Ta₂AsP (P6̄m2), (112̄0) surface, 8.3 Å thick by r2SCAN+SOC → work function 4.30 eV
Sr₂CN₂Cl₂ (C2/m), (100) surface, 4.8 Å thick by revPBE → ionization energy 5.10 eV
Ba₂FeTaO₆ (barium iron tantalate) (P4/mmm) by HSE → largest spin moment on one atom 4.232 μB
beta-silicon nitride, (0001) surface, 5.8 Å thick by GGA-PBE → electron affinity 3.91 eV; vs measured: Si3N4 (amorphous): electron affinity 2.1 eV
Mo₂S₃Se (Pmm2), chlorine on the selenium site, on 1 of 4 sublattice sites by PBE+D3(BJ) → lattice constant a 3.166 Å, lattice constant b 12.22 Å, lattice constant c 5.487 Å, mean distance from the doped site to its 3 nearest neighbours 2.483 Å, change in volume per atom -1.108 %
cubic vanadium carbide, scandium on the vanadium site, on 1 of 16 sublattice sites by SCAN → density of states within about 0.4 eV of the Fermi level 0.526 states/eV per atom
Sn₂Ge₂Se₂STe (Pm) by rSCAN (remark: doubtful) → mean electron effective mass 0.22 m_e
SbSeI (Pnma) by SevenNet-0+D3(BJ) (machine-learned potential) → formation energy -0.49 eV/atom; vs measured: formation enthalpy -22.3 kcal/mol (vapour pressure measurement)
NbC (P63/mmc), (10-10) surface, 12.8 Å film by DFT-LDA (remark: doubtful: it includes the strain energy of another functional's geometry) → surface energy 2.41 J/m2; vs measured: NbC (Fm-3m): mean surface energy 2.35 J/m²
GeSb₂Te₄ (GST124) (R3m), two-dimensional structure, 1-layer by HSE03 → computed band gap 0.57 eV
TiZrSi₄ (F222), hafnium on the zirconium site, 25% Hf doping by revTPSS → density of states within about 0.4 eV of the Fermi level 0.347 states/eV per atom
fluorite-type lutetium dihydride (Fm3̄m), neutral lutetium vacancy, 24-atom supercell by GGA-PBEsol (remark: doubtful: the average over energy may be far from the value at the Fermi level itself, and can even change the other way) → density of states within about 0.4 eV of the Fermi level 0.184 states/eV per atom